At the HSE06 level, S in place of Si at the interface of WSi2(110) on Si(001) (1.12×10¹⁴ per cm²) (remark: an idealized interface; the same calculation in r2SCAN failed its lab check) shows a Schottky barrier height for electrons of 1.01 eV and a p-type SBH of 0.14 eV. At the r2SCAN+rVV10 level, Cu(001) on NiGe(011) (MnP structure) shows an interface separation energy of 2.62 J m-2, a work of adhesion (capped at twice the metal surface energy) of 2.62 J m-2, an equilibrium contact angle of 73 deg and an interfacial distance of 1.68 angstrom. At the r2SCAN with HSE06 band edges level, the V₂C/AlN (0001) interface (remark: this method failed its lab check) shows a Schottky barrier to the conduction band of 2.67 eV and a Schottky barrier to the valence band of 2.94 eV. According to r2SCAN+rVV10, a film of L12 ThRh₃ (110) on orthorhombic PdS₂ (001) (remark: this method failed a lab check: work of separation) has a work of separation per unit area of 2.05 J m-2. According to r2SCAN+rVV10, P-3m1 Li2CeP2(0001) on P41212 SiO2(001) has a shortest interatomic distance across the interface of 1.81 angstrom and an interfacial dipole shift of -3.46 eV. At the r2SCAN+rVV10 with HSE06 band edges level, zircon-type CaCrO₄ (100) covered by cubic Rb₂SnCl₆ (111) shows a VBM of Rb₂SnCl₆ relative to CaCrO₄ of 0.13 eV and a CBM of Rb₂SnCl₆ relative to CaCrO₄ of 0.34 eV. At the r2SCAN+rVV10 level, a film of marcasite-type NiSb₂ (010) on hexagonal LaCu₂ (0001) shows a work of separation per unit area of 2.08 J m-2, a shortest interatomic distance across the interface of 2.93 angstrom and a Φ(NiSb₂) − Φ(LaCu₂) of 2.00 eV. At the r2SCAN+rVV10 with HSE06 band edges level, P63mc InN(10-10) on Pnma GeS(100) shows a VBM of InN relative to GeS of -0.92 eV and a CBM of InN relative to GeS of -1.92 eV. At the r2SCAN+rVV10 level, a film of orthorhombic Sb₂Se₃ (100) on tetragonal Si₃Ge (110) [diamond structure (100)] shows a shortest interatomic distance across the interface of 2.23 angstrom and an interfacial dipole shift of 0.15 eV. According to r2SCAN+rVV10, a film of trigonal Sc₂C (0001) on orthorhombic LaAsTe (001) (remark: this method failed a lab check: work of separation) has a work of separation per unit area of 2.03 J m-2. At the r2SCAN+rVV10 level, a film of perovskite LaLuO₃ (100) on cubic VN (100) (remark: this method missed its lab check) shows an out-of-plane static dielectric constant of the film of 25.5. According to r2SCAN+rVV10, P-3m1 Hf2N2S(0001) on Fm-3m K2PdCl6(111) has a work of separation per unit area of 0.43 J m-2, a shortest interatomic distance across the interface of 2.93 angstrom and an interfacial dipole shift of 0.18 eV. According to r2SCAN+rVV10, Sr(111) on LaAlO3(11−20) (rhombohedral perovskite structure) has an interfacial distance of 1.78 angstrom. According to r2SCAN with hybrid band edges, the GaN/Sr₀.₇Sc₀.₃O₁.₁₅ interface (remark: a learned potential made the glass; this method failed a lab check: barrier for electrons) has a conduction-band offset ΔEc (Sr₀.₇Sc₀.₃O₁.₁₅ relative to GaN) of 1.614 eV. According to r2SCAN, amorphous Ta0.9Sc0.1O2.06N0.23 on GaN (remark: a learned potential made the glass) has a dielectric film density of 6.883 g/cc and a high-frequency dielectric constant of the insulator of 4.237. At the r2SCAN level, the Er₅Si₃/SiGe (100) interface shows an interfacial energy per unit area (γ_int) of 0.26 J m-2. According to r2SCAN with hybrid band edges, amorphous Sr0.9Al0.1O1.05 on GaN (remark: a learned potential made the glass; this method failed a lab check: barrier for electrons) has a conduction-band offset ΔEc (Sr₀.₉Al₀.₁O₁.₀₅ relative to GaN) of 1.316 eV. According to r2SCAN+rVV10 with HSE06 band edges, Mo (110) bonded to CeO₂ (111) has a Schottky barrier to the conduction band of 0.73 eV. At the r2SCAN with HSE06 band edges level, the NiSb₂/AlGaN₂ (0001) interface (remark: this method failed its lab check) shows a Schottky barrier to the conduction band of 1.88 eV and a Schottky barrier to the valence band of 2.31 eV. At the r2SCAN+rVV10 with HSE06 band edges level, hexagonal BN (0001) covered by orthorhombic SrCO₃ (100) shows a VBM of SrCO₃ relative to BN of -0.60 eV and a CBM of SrCO₃ relative to BN of 0.29 eV. According to r2SCAN+rVV10 with HSE06 band edges, V (110) bonded to baddeleyite-structured ZrO₂ (111) has a Schottky barrier to the conduction band of 0.95 eV. According to r2SCAN+rVV10, double-layer TaFe₂Te₂ (remark: this method failed a lab check: work of separation) has a separation energy per unit area of 0.37 J m-2. According to r2SCAN+rVV10, a film of tetragonal Fe₂B (001) on cubic RbI (100) has a shortest interatomic distance across the interface of 3.95 angstrom and an interfacial dipole shift of 0.70 eV. At the r2SCAN+rVV10 level, I41/a BaMoO4(001) on I4/mmm Sr2ZnN2(001) shows a work of separation per unit area of 0.85 J m-2, a shortest interatomic distance across the interface of 2.49 angstrom and an interfacial dipole shift of 1.55 eV. According to r2SCAN+rVV10 with HSE06 band edges, I-42d AgInS2(110) on Cmcm DyCl3(010) (remark: 4f levels left out) has a VBM of AgInS₂ relative to DyCl₃ of 2.24 eV and a CBM of AgInS₂ relative to DyCl₃ of -1.09 eV. According to r2SCAN+rVV10, a film of cubic Fe₃O₄ (111) on rhombohedral Ti₅Al₂C₃ (0001) has a work of separation per unit area of 4.47 J m-2, a shortest interatomic distance across the interface of 1.89 angstrom and a Φ(Fe₃O₄) − Φ(Ti₅Al₂C₃) of 0.79 eV. At the r2SCAN+rVV10 with HSE06 band edges level, tetragonal SrHCl (001) covered by cubic InSb (100) shows a VBM of InSb relative to SrHCl of 2.70 eV and a CBM of InSb relative to SrHCl of -2.25 eV. At the r2SCAN level, the YIr₂/AlN (10-10) interface shows an interfacial energy per unit area (γ_int) of 2.06 J m-2. According to r2SCAN, the Zr₅Si₃/Ge (111) interface has an interfacial energy per unit area (γ_int) of 0.39 J m-2. At the HSE06 + SOC level, the Ge0.25Si0.75/Ge0.5625Si0.4375 interface grown on Ge0.25Si0.75(001) shows a CBM of Ge0.5625Si0.4375 relative to Ge0.25Si0.75 of 0.153 eV, a VBM of Ge0.25Si0.75 relative to Ge0.5625Si0.4375 of -0.320 eV, a calculated band gap of Ge0.25Si0.75 of 1.020 eV and a calculated band gap of Ge0.5625Si0.4375 of 0.854 eV. At the r2SCAN+rVV10 with HSE06 band edges level, a B2 VTc (100) contact on monoclinic MnPS₃ (001) (remark: this method failed a lab check: a barrier's change between two metals on one substrate) shows a Schottky barrier to the conduction band of 1.44 eV and a Schottky barrier to the valence band of 1.55 eV. At the r2SCAN level, substitutional N on the Si site at the C54-TiSi₂(010)/Si(001) interface (1.35×10¹⁴ per cm²) (remark: another sort of site lies lower; a nearly equal site gives another shift; the contact is strongly strained; an idealized interface; this method failed its lab check) shows an E_rel of an interstitial in bulk Si vs. the main interface site of 2.01 eV, an energy with respect to the main interfacial site when replacing Si in the silicon interior of 2.18 eV, a substitutional impurity energy in the seventh atomic plane of silicon, referenced to the principal interface site of 2.13 eV, an energy difference ΔE (substitutional site in the 3rd Si atomic plane minus main interfacial site) of 0.67 eV, an energy at the substitutional site in the second Si atomic layer relative to the main interface site of 0.00 eV and a relative energy when substituting for Si in the first Si atomic layer (main interface site = 0) of 0.07 eV.